First-principles data

## monoclinic InGe2 in No. 12
PBEsol results
unit-cell edge length a: 4.679 angstrom
b-axis length: 4.691 angstrom
cell length c: 6.136 angstrom
density: 6.952 g cm⁻³
average nearest-neighbour interatomic distance: 2.898 angstrom
average distance between Ge and its 13 nearest neighbours: 3.118 angstrom

## rhombohedral Ba2NI in No. 166
r2SCAN results
unit-cell edge length a: 4.206 angstrom
cell length c: 24.98 angstrom
density: 5.409 g cm⁻³
average nearest-neighbour interatomic distance: 3.030 angstrom

## rhombohedral Fr4ZnP2 in No. 166
HSE06 results
unit-cell edge length a: 6.302 angstrom
cell length c: 27.92 angstrom
density: 5.288 g cm⁻³
average nearest-neighbour interatomic distance: 3.059 angstrom
mean nearest-neighbour distance of P: 2.224 angstrom

## tetragonal In4N2PAs in No. 111
r2SCAN results
unit-cell edge length a: 5.507 angstrom
cell length c: 5.477 angstrom
density: 5.930 g cm⁻³
average nearest-neighbour interatomic distance: 2.317 angstrom